Simulation summary

GaGeRe (I4mm, No. 107) was studied in HSE06, where its theoretical lowest direct bandgap equals 0.89 eV, its theoretical E$_{g}$^SOC equals 0.29 eV and its theoretical direct band gap with SOC equals 0.47 eV.

Within HSE06, AgLi$_{3}$O$_{3}$ (P4$_{2}$/mnm, No. 136) is found to have a theoretical lowest direct bandgap of 3.02 eV and a theoretical E$_{g}$^SOC of 2.86 eV.

Within HSE06, AgLi$_{5}$S$_{3}$ (C2/c, No. 15) is found to have a theoretical lowest direct bandgap of 3.38 eV and a theoretical E$_{g}$^SOC of 3.37 eV.

KPbCr2F9 (Pnma) was studied in HSE06, where its theoretical lowest direct bandgap equals 5.48 eV and its theoretical E$_{g}$^SOC equals 5.41 eV.

Within HSE06, Cs$_{2}$F$_{6}$NaNp (Fm$\bar{3}$m, No. 225) is found to have a theoretical lowest direct bandgap of 2.93 eV.

Within r²SCAN+rVV10, BiInPb$_{2}$S$_{5}$ (Cmc2$_{1}$, No. 36) is found to have a theoretical lowest direct bandgap of 1.89 eV and a theoretical E$_{g}$^SOC of 1.01 eV.

Within HSE06, F$_{2}$OV (C2, No. 5) is found to have a theoretical lowest direct bandgap of 2.95 eV.

I$_{6}$PaSc (C2/m, No. 12) was studied in HSE06, where its theoretical lowest direct bandgap equals 1.09 eV.

Br$_{2}$Cs$_{3}$KO (Immm, No. 71) was studied in HSE06, where its theoretical lowest direct bandgap equals 1.83 eV and its theoretical E$_{g}$^SOC equals 1.83 eV.

Within r²SCAN+rVV10, KAcTe2 (P63/mmc) is found to have a theoretical lowest direct bandgap of 2.43 eV and a theoretical E$_{g}$^SOC of 1.90 eV.

inverse spinel CuGa$_{2}$O$_{4}$ (Imma, No. 74) was studied in HSE06, where its theoretical lowest direct bandgap equals 3.21 eV.

C18H24Br4I2S8 (C2/m) was studied in HSE06, where its theoretical lowest direct bandgap equals 1.02 eV, its theoretical E$_{g}$^SOC equals 0.90 eV and its theoretical direct band gap with SOC equals 1.01 eV.